Calculated properties

r2SCAN+rVV10 predicts that the reaction Si-Si + NH3 → Si-NH2 + H-Si of one molecule with one Si-Si bond in silicon-rich hydrogenated amorphous silicon nitride (SiN:H) with 13% H (modelled as Si52N56H16) (at one 2.37 Å bond picked for a low product, with the attacked Si bonded to 3 N and 1 Si, and the leaving Si to 3 N and 1 Si at angles of 98°, 98° and 117° to the bond, with the molecule beside it, before it reacts) (remark: the glass is a bond-switching model; other bonds change too) has a Si–Si distance between the attacked center and the leaving atom of 2.37 Å, a distance between the attacked Si and the N of the molecule of 2.75 Å, a separation of the migrating hydrogen from the molecule-derived nitrogen of 1.03 Å and a distance between the leaving-group silicon and the transferring hydrogen of 3.58 Å.